Formula, Symmetry, Case, Method, N(E) within ~0.2 eV of E_F [states/eV per atom]
Ta2Nb5Co6, R-3m, "(10-11) surface, 8.4 Å film", DFT (r2SCAN), 1.269